{"formula": "SnPO3Cl3", "sg": "P-1", "xc": "r2SCAN", "average potential for lithium uptake down to 1.5 V [V]": 2.74, "Li storage capacity down to 1.5 V [mAh/g]": 463, "volume change on Li uptake down to 1.5 V [%]": -4, "maximum relative contribution of tin reduction to the capacity [%]": 76}
{"formula": "MgCrF7", "sg": "Imma", "xc": "r2SCAN+U", "average potential for lithium uptake down to 1.5 V [V]": 3.61, "Li storage capacity down to 1.5 V [mAh/g]": 640, "volume change on Li uptake down to 1.5 V [%]": 1}